crystal; space group; system; functional; work function φ [eV]
CaNi12B6 (calcium nickel boride); R-3m; (02-21) slab, Ni2B-terminated, with 2 Ni beneath; r2SCAN; 4.9